Computed values

At the rev-vdW-DF2 level, CrFe3Tl2Se4 in P-4m2 shows a total magnetic moment per atom of 0.3 μB per atom.